According to r2SCAN on HSE06 geometries, the complex formed by indium on a lattice site and indium on a lattice site (In_Si–In_Si) in diamond cubic silicon (charge -1, spin 1/2, about D3d symmetry, nucleus: Si with 4 Si at 2.34 to 2.36 Å, 7.55 Å from the atom with the most spin, mean of 6 alike) (remark: the isotropic part lacks core polarization) has an isotropic ²⁹Si hyperfine coupling a of -5.53 MHz and an axial ²⁹Si hyperfine coupling b (A∥ = a + 2b) of -1.07 MHz.